First-principles data

a wurtzite Al0.67Sc0.33N(0001) film sandwiched between two Mo(110) electrodes under short-circuit boundary conditions (8 cation planes thick, ordered alloy with zigzag chains of the rarer cation, bcc Mo strained to fit the film, abrupt single-domain model, with Al in place of the metal of the electrode's first plane at its top interface, polarized toward the top interface, at the interface that the polarization points away from) was studied in r2SCAN+rVV10 (remark: not checked against measurements; an electrode reconstructed), where its areal density of N(film)–Mo(electrode) contacts equals 19.3 per nm², its minimum distance between N in the film and Mo in the electrode equals 2.06 Å, its mean contact distance between the film's nitrogen and the electrode's molybdenum atoms equals 2.33 Å, its areal density of Al(film)–Mo(electrode) contacts equals 13.3 per nm², its minimum distance between Al in the film and Mo in the electrode equals 2.66 Å and its mean contact distance between the film's aluminum and the electrode's molybdenum atoms equals 2.92 Å.